Computed values

Crystal & Space group & Case & Method & Remark & A$_{iso}$(⁶⁹Ga) [MHz] & ⁶⁹Ga anisotropic hyperfine parameter b (A∥ = a + 2b) [MHz] \\
\hline
gallium mononitride & - & Re$_{Ga}$ defect, charge +3, spin 1/2, about Cs symmetry, nucleus: Ga with 4 N at 1.91 to 2.09 Å, 3.29 Å from the atom with the most spin & HSE06 & the isotropic part lacks core polarization & 6.23 & 0.51 \\
β-Ga2O3 & C2/m & Ca on Ga's site next to Si on Ga's site, charge +1, spin 1/2, on the Ga site with 4 O at a mean 1.84 Å and the Ga site with 6 O at a mean 2.00 Å, about C1 symmetry, nucleus: Ga with 6 O at 1.93 to 2.06 Å, 2.06 Å from the atom with the most spin & PBEsol on HSE06 geometries & the isotropic part lacks core polarization & -38.4 & -0.32 \\